Calculated properties

crystal & space group & system & method & remark & result \\
\hline
single adatom of W at a step of type A (square microfacet) on Re(0001) & - & - & transition-state theory on PBEsol with r2SCAN+rVV10's prefactor & the same calculation in r2SCAN+rVV10 missed its lab check on barriers; the prefactor is assumed, and may be tenfold off & interlayer mass-transport rate per path, exchange mechanism, downward, at 25 °C 7.6 s⁻¹; interlayer mass-transport rate per path, exchange mechanism, downward, at 100 °C 1600 s⁻¹; interlayer mass-transport rate per path, exchange mechanism, downward, at 250 °C 680000 s⁻¹; interlayer mass-transport rate per path, exchange mechanism, downward, at 400 °C 2e+07 s⁻¹ \\
gas-phase abstraction by CF$_3$ from Al(CH$_3$CH(CH$_3$)O)(CH$_3$)$_2$, giving Al(CH$_3$CH(CH$_2$)O)(CH$_3$)$_2$ + CHF$_3$ & - & - & transition-state theory with Eckart tunneling on r2SCAN-D4//ωB97X-D3(BJ) & - & log10(k$_∞$/cm³ molecule⁻¹ s⁻¹) at 100 °C -16.6; log10(k$_∞$/cm³ molecule⁻¹ s⁻¹) at 200 °C -16.4; log10(k$_∞$/cm³ molecule⁻¹ s⁻¹) at 300 °C -16.2; log10(k$_∞$/cm³ molecule⁻¹ s⁻¹) at 400 °C -16.0 \\
the reaction Co(tmeda)Cl2* + BH2* → Co(tmeda)Cl* + BH2Cl* on Co(0001) & - & tmeda: tetramethylethylenediamine & r2SCAN+rVV10//rev-vdW-DF2 & this method puts whole depositions too far uphill; a bond is so stretched that an adsorbate may be little more than its pieces; a pose with a barely broken bond is lower & ΔE$_{rxn}$ (species adsorbed separately) 0.41 eV \\
otherwise hydrogen-terminated Si(110) surface & - & band of the antisymmetric deformation of SiH3 bonded to Si (2 modes per cell) at the reacting site after the step SiH3CH3(g) → SiH3* + CH3* (at two bonded surface atoms (bare Si and bare Si)), in-plane cell area of 1.3 nm² & r2SCAN+rVV10 & not checked against measurements; the product may have lower forms & infrared intensity per cell for polarization perpendicular to the surface 2.2 km/mol \\
distorted cubic TaN(100) without adsorbates & - & surface Ta atom (bonded to 5 N, and to Co of the adsorbate; 0.6 Å below the adsorbate-free surface's top heavy atom; one of 2 alike) beside intact adsorbed CoCp2, coverage = 0.65/nm2 & RPBE ΔSCF on r2SCAN+rVV10 geometries & its lab check passed, but had no case like this; the thin slab distorts; the surface is metastable, as it has a lower form; partly dissociated, with a bond stretched by over 18%; the slab is probably too thin, so it may be 0.4 eV off & tantalum 4f7/2 core-electron binding energy shift (ΔCEBE) from the same level in the substrate -0.21 eV \\
hydroxylated α-cristobalite SiO$_2$(101) (single silanols, 4.9 OH/nm²) & - & band of the symmetric N-C stretch of CH3 bonded to N (2 modes per cell) at the reacting site after the step O-SiMe3* + ZrCp(NMe2)3 → O-Zr(C5H5)(NMe2)2* + SiMe3(NMe2) (earlier: SiMe3(NMe2) binds at O-H and loses NMe2 as HNMe2), in-plane cell area of 1.6 nm² & r2SCAN+rVV10 & such values missed their lab check in r2SCAN+rVV10; the product may have lower forms & ω$_{harm}$ (intensity-weighted mean) 939 cm^-1; harmonic frequency of the deuterated isotopologue (D replacing H) 828 cm^-1 \\
amorphous In-Zn-O with In:Zn = 1:3 & - & O atom (of a hydroxyl; neighbours Zn at 1.91 Å (which has 4 O), In at 2.16 Å (5 O), In at 2.17 Å (6 O); H at 1.073 Å; 1.07 Å from the defect) at interstitial H (charge +1; as a hydroxyl; nearest metals Zn at 2.4 Å, Zn at 2.5 Å, In at 2.6 Å, In at 2.7 Å and In at 2.7 Å), broadened by 1 eV, energy scale aligned to the experimental peak of ZnO & r2SCAN with a full core hole & not checked against measurements; a learned potential made the glass & X-ray absorption cross-section σ at O K-edge peak 1 of 2 0.76 Mb; peak absorption cross section at the oxygen K edge (2nd peak out of 2) 1.38 Mb \\
4H-SiC & P63mc & Al on C's site, 4H polytype, hexagonal (h) C site, charge +4, 1 unpaired electron, Al relaxed off the site, like an interstitial beside a vacancy, no free-carrier scattering, 1e20 defects/cm³, averaged over directions & PBEsol (partly with r2SCAN force constants) + T-matrix and Boltzmann transport & the same calculation in r2SCAN missed its lab check on dopants that give free carriers; leaves out scattering by the defect's spin or reorientation; rough, as its electronic state depends on the k-points; sensitive to a small gap between the defect's levels & lattice thermal conductivity at room temperature with defect scattering from the mass difference only 370 W/mK \\
nitrogen on the oxygen site near the interface of a-Al$_2$O$_3$ on a-InGa$_3$Zn$_2$O$_8$ & - & 0.2 Å into the a-InGa$_3$Zn$_2$O$_8$ from interface 1 & r²SCAN & one site in one model; the glass itself may hold the carrier; includes a wider rearrangement of the stack; the same calculation in HSE06 missed its lab check & E(+2/0) − E$_V$, with E$_V$ of amorphous InGa$_3$Zn$_2$O$_8$ 1.17 eV \\
bixbyite indium(III) oxide & Ia$\bar{3}$ & H$_{\mathrm{i}}$-O$_{\mathrm{i}}$ pair, M$_{tot}$ = 1 μ_B at q = +2, M$_{tot}$ = 0 μ_B at q = +1, metastable state at q = +1 & r²SCAN & the pair isn't bound at some charges; the host also self-traps holes; such energies were too low in their lab check & Franck-Condon photoionization energy for hole release from charge +2 1.08 eV \\
P on N's site beside a vacancy of N in free-standing monolayer h-BN & - & - & dielectric-dependent range-separated hybrid r2SCAN & such values missed their lab check & (+/0) CTL above the VBM 2.89 eV; Fermi-level position of the +1/0 charge-state transition, with the vacuum level as zero -4.95 eV; (0/-) CTL above the VBM 5.31 eV; Fermi-level position of the 0/-1 charge-state transition, with the vacuum level as zero -2.54 eV \\
rhodium metal (Rh) & Fm$\bar{3}$m & stretched along [221], otherwise unconstrained & r²SCAN & past the first instability in r2SCAN & strain energy at 8.8% tensile strain 107.2 meV atom⁻¹; strain energy at 10% tensile strain 131.3 meV atom⁻¹; strain energy at 11.2% tensile strain 154.9 meV atom⁻¹; strain energy at 12.5% tensile strain 176.7 meV atom⁻¹ \\